Computed values

rock-salt LiCl [Fm-3m], (001) surface, 7.7 Å film by PBE+D3 → ionization energy 6.92 eV
Cs2SnBr2I4 (101) [I4/mmm], 6.8-Å-thick slab by GGA-PBE → ionization energy 5.72 eV
WSSe [P-3m1], 2D slab, 2-layer slab by vdW-DF-cx (remark: doubtful) → ionization energy 4.48 eV
wurtzite zinc sulphide (11-20) [P63mc], 3.8-Å-thick slab by HSE06@PBE → ionization energy 7.18 eV; vs experiment: ZnS (phase not stated): ionisation energy = 7.5 eV
ordered Mg0.5Zn0.5Se, (11-20) slab, approximately 10 Å thick by GGA-PBE → ionization energy 5.92 eV
GeZrO4 (100) [Cmmm], 6.5-Å-thick slab by GGA-PBE → ionization energy 7.75 eV
3R-MoSSe, 2D slab, 2-layer slab by HSE06@PBE (remark: doubtful) → ionization energy 5.94 eV
corundum-type indium(III) oxide (0001) [R-3c], 9.7-Å-thick slab by HSE06@PBE → ionization energy 7.71 eV; vs experiment: In2O3 (Ia-3): ionisation energy = 8.15 eV
ordered Al0.75Ga0.25P (010) [Cm], 5.8-Å-thick slab by GGA-PBE → ionization energy 5.75 eV
RbKCl2 [R-3m], (11-20) surface, 4.5 Å film by GGA-PBE → ionization energy 5.73 eV
silver copper sulfide (010) [Cmcm], 10.3-Å-thick slab by GGA-PBE → ionization energy 4.81 eV
HgMg2SeTe2 (100) [Imm2], 4.5-Å-thick slab by GGA-PBEsol → ionization energy 5.58 eV
vacancy-ordered double perovskite cesium hexabromoplatinate (110) [Fm-3m], 3.9-Å-thick slab by r²SCAN → ionization energy 6.52 eV
Sn2SiGe3 (11-20) [P3m1], 8.4 Å thick hydrogen-passivated film by GGA-PBE → ionization energy 4.51 eV
Al2GaB3N3P3 (10-10) [P31m], 14.3-Å-thick slab by GGA-PBE → ionization energy 4.88 eV
Ga2Al2GeO8 (001) [C2/m], 15.2-Å-thick slab by GGA-PBE → ionization energy 6.65 eV